* gamma′-Ni3Ga: DFT (r2SCAN) states at the Fermi level 0.52 per eV per atom
* ZrNb3Ru4 (Pmmm): DFT (r2SCAN) states at the Fermi level 1.05 per eV per atom
* LaY6Pd3 (Cmc21): DFT (r2SCAN) states at the Fermi level 0.76 per eV per atom
* La2AgZn2 (C2/m): DFT (r2SCAN) states at the Fermi level 0.68 per eV per atom